First-principles data

crystal  functional  remark  result
gas-phase reaction Sn(OEt)4 → SnH(OEt)3 + MeCHO  r2SCAN-D4//PBE0-D3(BJ)  not checked against measurements  ΔH^‡(298 K), single step 170.0 kJ mol⁻¹
protonolysis reaction WOCl<sub>4</sub>(g) + CH<sub>3</sub>OH(g) → WO(CH<sub>3</sub>O)Cl<sub>3</sub>(g) + HCl(g)  PBE0-D3(BJ)//ωB97X-D3(BJ)  the same calculation in ωB97M-V missed its lab check on activation energies  activation enthalpy ΔH‡ at 298 K for the singlet pathway from isolated reactants -7.7 kJ mol⁻¹
the gas-phase reaction ZnH(NMe2) → ZnH2 + MeN=CH2  CCSD(T)//PBE0-D3(BJ)  not checked against measurements  ΔH^‡(298 K), single step 168.6 kJ mol⁻¹
WOF<sub>4</sub> + SiH<sub>2</sub>Cl<sub>2</sub> → WOClF<sub>3</sub> + SiH<sub>2</sub>ClF (gas-phase ligand exchange)  CCSD(T)//ωB97X-D3(BJ)  not checked against measurements; part of the path wasn't followed, so the barrier may be higher; its basis overbinds saddles with such heavy atoms, so the barrier is probably too low  activation enthalpy ΔH‡ at 298 K for the singlet pathway from isolated reactants 47.3 kJ mol⁻¹